Calculated properties

According to harmonic transition-state theory on optB88-vdW//rev-vdW-DF2, the reaction Ru(cymene)(chd)* → Ru(cyclo[C(C(CH3)2)CHCHC(CH3)CHCH])(chd)* + H* on Ru(0001) precovered with 3.8 NH per nm² (1.59 nm² cell, chd: 1,3-cyclohexadiene, cymene: p-cymene) (remark: the same calculation in rev-vdW-DF2 missed its lab check on clean surfaces' barriers; the barrier may be too high, as the path starts above the reactants' lowest state; any barrier to entering the layer is left out; may be too fast, as any rise to the separated fragments isn't counted) has a log10 of the reaction probability per collision from the gas (300 °C, if the layer doesn't block it) of -0.4.
At the harmonic transition-state theory on r²SCAN+rVV10//rev-vdW-DF2 level, the dissociation of adsorbed NH3 into adsorbed NH2 and H on N(CH3)2-precovered Mo(110) (2.7 N(CH3)2 per nm²) (simulation cell of 1.12 nm² in the surface plane) (remark: the same calculation in rev-vdW-DF2 missed its lab check on clean surfaces' barriers; any barrier to entering the layer is left out) shows a log10 of the reaction probability per collision from the gas (300 °C, if the layer doesn't block it) of -0.1.